## V5S8 in C2/m
r²SCAN results
mean separation ⟨d⟩ between vanadium and its 6 closest neighbors: 2.420 Å

## RuIr7 in Fm-3m
OFR2 results
density of states N(E) averaged over approximately EF ± 0.4 eV: 0.953 states/eV per atom